DFT results

NbAu4 (space group I4/m), -0.8% uniaxial strain along [001] / PBEsol+DMFT / largest lasting moment of a d shell in the paramagnet: 0.499 μB / largest instantaneous moment of a d shell: 1.848 μB / mass enhancement of the quasiparticles: 1.261
Cu2GeSTe2 (space group Imm2) / PBEsol / lowest optical phonon at the zone centre (negative if imaginary): 50.64 cm⁻¹
LuTiGe (space group P4/nmm) / r2SCAN+SOC / volume: 19.8 Å³ per atom
Ni2SnPbO6 (space group R3) / r2SCAN / volume: 11.5 Å³ per atom